1. ordered HfIrCoGa₀.₅Al₀.₅ (space group P4̄m2, tetragonal), -2.4% (001) biaxial strain: DFT (PBEsol) out-of-plane strain normal to (001) 5.013 %
2. NaAuC₂ (space group P4/mmm, tetragonal), +1% (001) biaxial strain: HSE06 hybrid DFT out-of-plane strain normal to (001) -0.013 %
3. Al₃N₂As (space group I4̄m2, tetragonal), +0.75% (001) biaxial strain: r2SCAN meta-GGA out-of-plane strain normal to (001) -1.089 %
4. Y5NiSe4 (space group I4/m), +0.8% biaxial strain in the (001) plane: r2SCAN meta-GGA out-of-plane strain normal to (001) -0.264 %
5. Pd₃Ag₂ (space group P4/mmm, tetragonal), +2% (001) biaxial strain: r2SCAN meta-GGA out-of-plane strain normal to (001) -3.024 %
6. UPdSb₂ (space group P4/nmm, tetragonal), +2% (001) biaxial strain: DFT (PBEsol) out-of-plane strain normal to (001) -2.115 %
7. V₃B₂ (space group P4/mbm, tetragonal), +0.8% (001) biaxial strain: r2SCAN meta-GGA out-of-plane strain normal to (001) -0.479 %
8. TaMoCo₄Al₂ (space group P4/mmm, tetragonal), -0.75% (001) biaxial strain: DFT (PBEsol) out-of-plane strain normal to (001) 1.061 %